Calculated properties

Ag-Pd-Cu-Sn compound Ag3PdCu2Sn2 (space group No. 38) by DFT-LDA → formation energy per atom -0.07 eV per atom
Y-Ru-Au compound Y3Ru2Au (space group No. 123) by PET-OMAD-S (machine-learned potential) → formation energy per atom -0.49 eV per atom